Calculated properties

With r²SCAN, we obtain for Y₆Pt₂S in P2₁/c, monoclinic a closest Y–S contact distance of 2.69 angstrom and a closest Y–Pt contact distance of 2.82 angstrom.
With r²SCAN, we obtain for Gd₃CoNi in C2/m, monoclinic an elastic constant C46 of -0.2 GPa.
Calculations on Rh₅AgIn₄ in P4/mmm, tetragonal with r²SCAN yield an abs. cross section per particle volume (small sphere in water, 400–700 nm) of 20 μm²/μm³ and an abs. cross section per particle volume (small sphere in water, 700–1350 nm) of 5.9 μm²/μm³.
With r²SCAN, we obtain for Ce₃Si₂S₈I in C2/c, monoclinic an occupation n_5d per Ce atom of 1.6, an occupation n_4f per Ce atom of 1.2, a centre of gravity of the occupied Ce 4f states with respect to the top of the valence band of -0.21 eV, an occupation n_3p per Si atom of 2.2, an occupation n_3p per S atom of 4.6 and a centre of gravity of the occupied S 3p states with respect to the top of the valence band of -3.11 eV.
Calculations on SrSn₂Se₃ in Pmc2₁, orthorhombic with r2SCAN+rVV10 yield a strontium electric field gradient (Vzz) of 4.01 ×10²¹ V/m², a (Vxx − Vyy)/Vzz at the Sr site of 0.11, a magnitude of the Sr quadrupole coupling constant of 29.6 MHz and a highest Sr NQR frequency of 4.92 MHz.
With r2SCAN+rVV10, we obtain for Ba₃Rh₂Bi₄ in C2/m, monoclinic a heat of formation of -0.74 eV per atom.
With r²SCAN, we obtain for ScTiCu4GaAl in P4/mmm a mean Bader basin volume V_Bader of Sc of 10.3 Å3, a mean Bader basin volume V_Bader of Ti of 10.1 Å3, a mean Bader basin volume V_Bader of Cu of 16.3 Å3, a mean Bader basin volume V_Bader of Ga of 16.4 Å3 and a mean Bader basin volume V_Bader of Al of 8.9 Å3.
With r2SCAN+rVV10, we obtain for tellurium (Te) in R3̄m, rhombohedral an unscreened free-carrier plasma energy ħω_p of 10.98 eV, an unscreened plasma energy (minimum over polarisation directions) of 10.60 eV, a ħω of the lowest plasmon of 5.45 eV, a plasmonic quality factor −ε1/ε2 at 633 nm of 14, a percentage of solar radiation absorbed by an opaque slab of 3 % and a visible light transmission (VLT) through a 10 nm film of 29 %.
With r2SCAN+rVV10, we obtain for CrNbSe₄ in P2/m, monoclinic a mean Bader basin volume V_Bader of Cr of 10.3 Å3, a mean Bader basin volume V_Bader of Nb of 13.0 Å3 and a mean Bader basin volume V_Bader of Se of 27.7 Å3.
With r2SCAN+U+rVV10, we obtain for InVSbF₆ in P3, trigonal a Nv at 300 K of 5.1e+20 cm^-3, a separation of the two highest valence bands in the VBM spin channel of 0.00 eV and an energy separation between the spin-up and spin-down valence-band maxima of 1.22 eV.
Calculations on Hf₄Co₃Ru in I4/mmm, tetragonal with r²SCAN yield a logarithmic volume derivative of the magnetic moment of 1.63 and a K of 164 GPa.
Calculations on ScMg4Ag5 in P4/mmm with r²SCAN yield a spectral width of the indefinite-permittivity range of 0.00 eV and an average interband dielectric loss factor ε″ over the 800–2500 nm band of 29.
Calculations on Ni₁₂GaSb₃ in P4/mmm, tetragonal with r²SCAN yield an abs. cross section per particle volume (small sphere in water, 400–700 nm) of 20 μm²/μm³ and an abs. cross section per particle volume (small sphere in water, 700–1350 nm) of 3.0 μm²/μm³.
Calculations on CsCl-type rubidium iodide in Pm3̄m, cubic with r2SCAN+rVV10 yield an occupation n_4p per Rb atom of 6.0, a centre of gravity of the occupied Rb 4p states with respect to the top of the valence band of -10.11 eV, an occupation n_5p per I atom of 5.7 and a centre of gravity of the occupied I 5p states with respect to the top of the valence band of -0.95 eV.
With r²SCAN, we obtain for Zr₆CCl₁₄ in Cmce, orthorhombic a heat of formation of -2.08 eV per atom.
Calculations on NiRhSn₄ in P4/mmm, tetragonal with r²SCAN yield a volume per atom of 20.6 Å³ per atom.
Calculations on LiPdF₄ in P2₁/c, monoclinic with r²SCAN yield an electron effective mass along the c axis of 1.7 m_e and an electron effective mass along the b axis of 2.9 m_e.
With r2SCAN+rVV10, we obtain for antimony arsenide (SbAs) in R3m, rhombohedral a D(EF) of 0.090 per eV per atom.
With r²SCAN, we obtain for La₂ZrPt₃Si₄ in P4̄m2, tetragonal an intensity reflection coefficient at 450 nm of 48 %, an intensity reflection coefficient at 550 nm of 49 %, an intensity reflection coefficient at 633 nm of 50 % and an intensity reflection coefficient at 650 nm of 51 %.
With r²SCAN, we obtain for Mn₄SiSb₂ in I4/mcm, tetragonal an average QTAIM charge of Mn of 0.55 e, an average QTAIM charge of Si of -0.83 e and an average QTAIM charge of Sb of -0.69 e.
Calculations on Zr₃S₄ in Cmmm, orthorhombic with r²SCAN yield a mean Bader basin volume V_Bader of Zr of 13.4 Å3 and a mean Bader basin volume V_Bader of S of 24.4 Å3.
Calculations on ZnNb₆Te₈ in P3̄, trigonal with r²SCAN yield a volume per atom of 24.5 Å³ per atom.
Calculations on Ti₃FePt₁₂ in P4/mmm, tetragonal with r²SCAN yield a 3d-projected local density of states at the Fermi level per eV per titanium atom of 0.18, a 3d-projected local density of states at the Fermi level per eV per iron atom of 0.54 and a 5d-projected local density of states at the Fermi level per eV per platinum atom of 0.34.
With r2SCAN+rVV10, we obtain for La₂Y₄Sb₃N₂ in I4/mmm, tetragonal an intensity reflection coefficient at 450 nm of 31 %, an intensity reflection coefficient at 550 nm of 29 %, an intensity reflection coefficient at 633 nm of 29 % and an intensity reflection coefficient at 650 nm of 28 %.